1. cubic HfZrMoRh in F-43m: DFT (LDA) near-Fermi-level density of states (DOS, window half-width ≈ 0.4 eV) 0.846 states/eV per atom
2. D03 Fe3Ga in Fm-3m, Ge substituting for Ga, 1 in 8: r²SCAN+rVV10 near-Fermi-level density of states (DOS, window half-width ≈ 0.4 eV) 0.751 states/eV per atom, degree of spin polarisation around EF -54.62 %, net μ_spin per cell 60.19 μB, maximum atom-resolved spin moment 2.669 μB
3. hexagonal CaPt4Al6 in P-6m2, In atom occupying an Al lattice site (5-fold site), 1-in-18 replacement: r²SCAN+SOC near-Fermi-level density of states (DOS, window half-width ≈ 0.4 eV) 0.343 states/eV per atom
4. hexagonal YZrB4 in P6/mmm, neutral B vacancy defect, 24-atom host supercell: hybrid DFT (HSE06) near-Fermi-level density of states (DOS, window half-width ≈ 0.4 eV) 0.231 states/eV per atom
5. rhombohedral Hf3ZrN3 in R3m, As atom occupying a N lattice site (site 3 of 3), 1-in-12 replacement: r²SCAN+rVV10 near-Fermi-level density of states (DOS, window half-width ≈ 0.4 eV) 0.404 states/eV per atom
6. Nb2CN in P3m1: DFT (r2SCAN) near-Fermi-level density of states (DOS, window half-width ≈ 0.4 eV) 0.367 states/eV per atom
7. tetragonal Sc4Bi4Te3Se in I4mm: DFT (r2SCAN) near-Fermi-level density of states (DOS, window half-width ≈ 0.4 eV) 0.310 states/eV per atom
8. orthorhombic EuZnAl3 in F222: DFT (r2SCAN) near-Fermi-level density of states (DOS, window half-width ≈ 0.4 eV) 1.202 states/eV per atom, degree of spin polarisation around EF 80.97 %, VRH shear modulus G 45.01 GPa, E_VRH 108.9 GPa, maximum atom-resolved spin moment 6.874 μB, Poisson's ratio (Voigt–Reuss–Hill average) 0.209